Simulation summary

α-cristobalite SiO$_{2}$ (101) with silanol number α$_{OH}$ = 4.9 nm⁻² (single silanols), W atom (in Cl3H2NW; bonded to N and 3 Cl, and to 2 O of the surface) of the adsorbed product of the step O-WCl4* + NH3 → O-WCl3(NH2)* + HCl (earlier: WCl5 binds at O-H and loses Cl as HCl), adsorbed at an areal density of 0.61/nm² by r2SCAN+rVV10 (remark: the product may have lower forms) => internuclear distance of the tungsten-nitrogen bond 1.89 Å, shortest W–Cl bond length 2.31 Å, longest W–Cl bond 2.36 Å, shortest adsorbate–surface W–O distance 1.88 Å, maximum bond length r$_{max}$(W–O_surf) 2.43 Å, vertical position with respect to the top non-H surface atom prior to adsorption 1.3 Å